| crystal | symmetry | system | functional | remark | result | measured |
|---|---|---|---|---|---|---|
| LaPdGe | Pnma | - | DFT (r2SCAN) | - | volume 22.0 Å³ per atom | - |
| LiNaTe | Pnma, orthorhombic | - | DFT (r2SCAN) | - | density 3.56 g/cm³; energy above competing phases -15 meV/atom; cohesive energy 2.82 eV/atom | - |
| SnSe, doped with 10^18.5 cm⁻³ K, grown at 360 °C with anion share 1 | - | - | VASP (PBEsol with hybrid band edges) | in holes, at the solubility limit | log10 of the doping limit per cm³ 18.78 | - |
| Pd3Ra | R-3m, rhombohedral | - | DFT (r2SCAN) | - | density 10.68 g/cm³; energy above competing phases -1 meV/atom; cohesive energy 3.84 eV/atom; states at Fermi level 0.69 per eV per atom | - |
| Cd(pyrazine)(triazine)GeF6 | - | - | Our DFT code (PBE-D4) | - | free diameter at the neck 3.97 Å; binding of CO2 45.7 kJ/mol; binding of C2H2 47.1 kJ/mol; binding of Xe 36.6 kJ/mol | - |
| CdKPO4 | I-4, tetragonal | - | DFT (r2SCAN) | - | density 3.68 g/cm³; energy above competing phases 60 meV/atom; cohesive energy 4.53 eV/atom | - |
| Y5La4Ba | P63/mmc, hexagonal | no spin | DFT-PBE | - | density 5.24 g/cm³; cohesive energy 3.94 eV/atom; states at Fermi level 1.45 per eV per atom | - |
| Ca3SbN | Pm-3m | - | r2SCAN+rVV10 | - | calculated band gap 0.70 eV | - |
| zinc-blende BePo | - | - | r2SCAN+rVV10 | - | volume 25.0 Å³ per atom | - |
| rock-salt NpAs | - | - | DFT (r2SCAN) | - | density 9.90 g/cm³; cohesive energy 5.02 eV/atom | - |
| AlN: AlN with 1 B, 1 Sc and 1 H added, and 2 Al removed, in charge state −1, structure e4c969 | - | - | Our DFT code (PBEsol) | - | energy from the start -1.66 eV | - |
| Fe2TiSi | Fm-3m | - | r2SCAN, from the elastic constants | - | longitudinal sound speed of a polycrystal 8.32 km/s; shear sound speed of a polycrystal 4.97 km/s; Debye temperature from the elastic constants 731 K | - |
| Li2EuSiS4 | I-42m | - | DFT (r2SCAN) | - | calculated least direct gap 0.79 eV | - |
| rock-salt RbCl | Fm-3m | - | r2SCAN+rVV10 | - | depth of the self-trapped hole's level 2.88 eV; hole self-trapping energy 0.84 eV | - |
| PIBr4 | R-3m, rhombohedral | - | r2SCAN+rVV10 | - | volume 38.8 Å³ per atom | - |
| ThAcN2 | R-3m, rhombohedral | (10-14)-oriented surface | DFT-PBE | - | work function 2.01 eV | - |
| CaBrCl | P4/nmm | - | DFT (r2SCAN) | - | calculated least direct gap 3.51 eV | - |
| 850 °C-grown GaAs + 40% AlAs alloy (anion share 0.7, Be dopant at 10^19.5 atoms/cm³) | - | - | Our DFT code (r2SCAN) | - | log10 of the solubility per cm³ 20.41; supersaturation -0.448 eV | - |
| CdSrAs2O7 | P-1, triclinic | - | DFT (r2SCAN) | - | volume 13.7 Å³ per atom | - |
| Y2O2CN2 | P-3m1, trigonal | - | DFT (r2SCAN) | - | formation energy -2.40 eV per atom | - |
| GaPt3Pd2 | C2/m, monoclinic | - | DFT (r2SCAN) | - | density 16.07 g/cm³; energy above competing phases 22 meV/atom; cohesive energy 5.00 eV/atom; states at Fermi level 0.82 per eV per atom | - |
| CoDySi3 | P-6m2, hexagonal | - | DFT (r2SCAN) | - | bulk modulus 141 GPa | - |
| Zr4Te3 | C2/m, monoclinic | - | DFT (r2SCAN) | - | net magnetic moment 0.00 μB per atom | - |
| IrSbTe | P213, cubic | - | DFT (r2SCAN) | - | density 10.94 g/cm³; energy above competing phases -89 meV/atom; cohesive energy 4.46 eV/atom | density 11.2 g/cm³ (pyrite type, 298 K, ordered, X-ray density) |